When Ge–H cleavage of GeH3-H by F⁻ (in water) (explicit solvation by 3 extra waters, 1 molar etchant, direct channel, not via an adduct) is calculated with ωB97M-V/C-PCM//B3LYP-D4 (remark: this method missed its lab check; the change with temperature is unreliable; ωB97M-V's barriers for Ge and SiGe are far above those from measured etch rates), the log10 of the Eyring rate per bond in s⁻¹ (80 °C, 1 mol/L of etchant) is -12.9.
When a 5-atom Cu cluster on Ta(110) (lowest flat-lying form) is calculated with r2SCAN+rVV10, the shortest Cu-Cu distance within the cluster is 2.56 Å, the shortest distance to a surface Ta atom is 2.49 Å, the net Bader charge on the cluster is -1.95 e, the net Hirshfeld spin moment on the cluster is 0.0 μB and the adhesion energy against the free cluster frozen in this shape (positive if bound) is 13.51 eV.